| formula | symmetry | case | theory | ionization potential [eV] |
|---|---|---|---|---|
| La4Al2O9 (lanthanum aluminum oxide) | #14 | (001)-oriented surface, 2 O termination above La, La, O, a half layer of O and Al, from the bulk band edges | r2SCAN | 5.5 |
| Cu2CdSnSe2S2 | Fmm2 | (010) surface, ending in CdSnSe2 over S, from the bulk band edges | HSE06 | 5.6 |
| half-Heusler RuTaSb | - | (100)-oriented surface, a half layer of Ru termination above TaSb, from the bulk band edges | r2SCAN | 4.4 |
| LaBaBS4 | #11 | (10-1)-oriented surface, La termination above 2 S, from the bulk band edges | r2SCAN | 4.4 |
| AgP2 | P21/c | (001) surface, ending in P over Ag, from the bulk band edges | HSE06 | 5.0 |
| ordered Ga0.25Al0.75Sb | #215 | (110)-oriented surface, GaAlSb2 termination above Al2Sb2, from the bulk band edges | HSE06 | 5.1 |
| Mg2OS | #59 | (101)-oriented surface, S termination above MgO, from the bulk band edges | HSE06 | 6.6 |
| PtN2 (platinum pernitride) | #205 | (110)-oriented surface, N termination above Pt (out of Pt2N2) and N, from the bulk band edges | r2SCAN | 5.3 |
| Ba3Sc2O6 (barium scandium oxide) | #139 | (001)-oriented surface, O termination above Ba, from the bulk band edges | r2SCAN | 4.0 |
| half-Heusler SnPtZr | - | (100)-oriented surface, a half layer of Pt termination above ZrSn, from the bulk band edges | r2SCAN | 4.7 |
| Sr6CaZrB6O18 | #148 | (11-20)-oriented surface, O termination above a half layer of Sr and Sr, from the bulk band edges | HSE06 | 5.2 |
| Ba3SiS5 | #62 | (011)-oriented surface, S termination above Ba, from the bulk band edges | r²SCAN+rVV10 | 4.3 |
| BiAs3S6 | #11 | (10-2)-oriented surface, Bi termination above S, from the bulk band edges | r²SCAN+rVV10 | 5.3 |
| weberite-type TaY3O7 | #20 | (110)-oriented surface, O termination above O, O and O, from the bulk band edges | r2SCAN | 7.1 |
| Ba3SrNb2O9 (barium strontium niobium oxide) | #176 | (10-14)-oriented surface, 2 O termination above O, from the bulk band edges | r2SCAN | 5.6 |
| LaAlH6 | R-3m | (01-12) surface, ending in H over 2 H, from the bulk band edges | r2SCAN | 5.8 |
| orthorhombic Sr2Si | Pnma | (101) surface, ending in SrSi over Sr, from the bulk band edges | HSE06 | 3.0 |
| monoclinic MnSO3·3H2O | - | (10-1)-oriented surface, H (out of OH) termination above OH, OH, S, O (out of OH), H, O, Mn, OH2, O, O, OH2, Mn, O, H, OH, S, OH, OH, OH, OH, S, OH and H, from the bulk band edges | r²SCAN+U+rVV10 | 6.1 |
| ordered SiSe0.5S1.5 | #8 | (40-1)-oriented surface, S termination above Se, from the bulk band edges | HSE06 | 6.6 |
| titanite-type CaSi2O5 | - | (100)-oriented surface, O termination above O and CaSi2O, from the bulk band edges | r2SCAN | 7.0 |
| LiHSO4 (lithium hydrogen sulfate) | #14 | (100)-oriented surface, H termination above O and S, from the bulk band edges | r²SCAN+rVV10 | 7.4 |
| Bi12SnO20 (bismuth tin oxide) | #197 | (110)-oriented surface, a half layer of Bi termination above 3 O, from the bulk band edges | r2SCAN | 5.7 |
| Y2MnSe4 (yttrium manganese selenide) | #227 | (100)-oriented surface, a half layer of Mn termination above Y2Se4, from the bulk band edges | HSE06 | 6.0 |
| MnSiO3 (manganese metasilicate) | #15 | (010)-oriented surface, MnO2 termination above Mn, from the bulk band edges | r²SCAN+U | 5.9 |